{"formula": "a-SiO2 with a surface OH coverage of 4.1 per nm²", "case": "(cyclopentadienyl)tris(dimethylamido)hafnium adsorbed on a full inhibitor layer of (dimethylamino)trimethylsilane (bound by SiMe3(NMe2) + H* → SiC3H9* + C2H7N; 2.8 per nm²), less one molecule per cell,, 1.45 nm² cell", "xc": "HSE06-D3(BJ)//r2SCAN+rVV10", "remark": "not checked against measurements; one patch of a glass that a learned potential made; the slab has a lower form", "molecular E_ads, negative for exothermic adsorption [eV]": -0.83}
{"formula": "OH-terminated amorphous HfO2 (6.7 groups/nm²) after MoF6 chemisorption to give MoF5* and F* (optimized product with one O lost from the surface to Mo)", "case": "H2 adsorbed, 1.19 nm² cell", "xc": "HSE06-D3(BJ)//r2SCAN+rVV10", "remark": "not checked against measurements; one patch of a glass that a learned potential made; the precursor's own reaction is doubtful", "molecular E_ads, negative for exothermic adsorption [eV]": -0.07}